Computed values

Formula; Space group; System; Theory; Remark; Result
wurtzite GaN; P63mc; vacancy of Ga next to interstitial H, charge -1, spin 1/2, about C1 symmetry, nucleus: N with 4 Ga at 1.95 to 1.96 Å, 2.98 Å from the atom with the most spin, the higher in isotropic coupling's size of 2 such; PBEsol on HSE06 geometries; -; "isotropic ¹⁴N hfcc 3.44 MHz; b(¹⁴N) in A∥ = a + 2b 2.39 MHz; C_Q(¹⁴N) 0.08 MHz; site spin magnetisation (Voronoi-cell integration) 0.045 electrons"
beta-silicon nitride; P6_3/m, hexagonal; N_{Si} defect, charge +2, spin 1/2, about Cs symmetry, nucleus: N with 3 Si at 1.72 to 1.76 Å, 2.77 Å from the atom with the most spin, mean of 2 alike; r²SCAN on HSE06 geometries; in a test radical the isotropic part was over 25% off the all-electron value; "isotropic ¹⁴N hfcc 8.34 MHz; b(¹⁴N) in A∥ = a + 2b 4.23 MHz"